DFT results

formula  case  functional  remark  nonlocal dispersion contribution to the adsorption energy [eV]  change in zero-point energy upon adsorption [eV]  maximum harmonic frequency of the adsorbate [cm⁻¹]
atomic Cl adsorbed on bare GaSb(110)  coverage 0.63 per nm²  r²SCAN+rVV10  a self-trapped state could be lower; the gap nearly closes, so it's sensitive to the cell and method  -0.11  0.03  340